Calculated properties

Calculations on an In atom (neighbours O at 2.04, 2.12, 2.14 and 2.36 Å; H at 1.81 Å; nearest metal In at 3.09 Å; 1.81 Å from the defect) at an O vacancy holding one H (charge +1; as H on metal; the missing O was bonded to 3 In; nearest metals In at 2.0 Å, In at 2.3 Å, In at 2.4 Å, In at 3.1 Å and In at 3.2 Å) in In-Zn-O in the amorphous phase (In:Zn at. ratio 2:1) with r2SCAN ΔSCF (remark: not checked against measurements; a learned potential made the glass; the structure isn't a minimum in HSE06; without the cell's charged background, about 0.2 eV higher per unit of positive charge) yield a core-level In 3d binding-energy shift (relative to its element's mean in the defect-free film) of 0.52 eV.